When Er7P2Se6 [Fm-3m, cubic] is calculated with DFT-r2SCAN (remark: 4f levels left out), the computed band gap is 0.00 eV.

We ran DFT-r2SCAN on HfNb2B4 [Immm, orthorhombic] and found that its computed band gap is 0.00 eV.

When LiMnGeF7 [Pnn2, orthorhombic] is calculated with DFT-HSE06, the computed band gap is 4.98 eV.

We ran HSE06+D3 on bismuth trifluoride [R-3, rhombohedral] and found that its computed band gap is 6.00 eV.

We ran r²SCAN+rVV10 on Cs2BaSnTe4 [I-4] and found that its computed band gap is 1.37 eV.

When Tl2PbBr6 [Fm-3m, cubic] is calculated with HSEsol, the computed band gap is 0.93 eV.

We ran r²SCANh on Lu3TaO7 [P-1, triclinic] and found that its computed band gap is 4.73 eV.

We ran DFT-HSE06 on Mg2ZnAs2 [P3m1] and found that its computed band gap is 1.14 eV.

We ran DFT-HSE06 on FeF4 [P21/c] and found that its computed band gap is 3.48 eV.

We ran GW (G0W0 from r²SCAN) on Hf3TeSe2S3 [Cm] (start: r²SCAN) and found that its computed band gap is 1.61 eV.

When silicon disulfide [P4_12_12, tetragonal] is calculated with HSE06+D3, the computed band gap is 3.15 eV.

When TlAu3Te2 [P-3m1, trigonal] is calculated with r²SCAN+rVV10, the computed band gap is 0.46 eV.

We ran DFT-r2SCAN on Ni2PtZnAl2 [P-3m1, trigonal] (no spin) and found that its computed band gap is 0.00 eV.

We ran r²SCAN+U on stibivanite (VSb2O5) [C2/c, monoclinic] and found that its computed band gap is 2.35 eV.

We ran DFT-HSE06 on KAgAu2Se2 [C2/m, monoclinic] and found that its computed band gap is 2.15 eV.

When LiHoS2 [R-3m, rhombohedral] is calculated with r²SCAN+rVV10 (remark: 4f levels left out), the computed band gap is 2.30 eV.